We ran DFT (r2SCAN) on Co diffusion along the (10-12)[1-210] symmetric tilt grain boundary in hcp Ru (remark: this method missed its lab check; may depend on the cell's width) and found that its migration barrier of the Co interstitial or interstitialcy (along [10-1-1]) is 2.48 eV.
When Co diffusion along the Σ13 (431)[-111] symmetric tilt grain boundary in fcc Cu is calculated with RPBE (remark: the same calculation in r2SCAN missed its lab check; may depend on the cell's width), the migration barrier of the Co interstitial or interstitialcy (along [-111]) is 1.25 eV and the migration barrier of the Co interstitial or interstitialcy (along [2-57]) is 1.25 eV.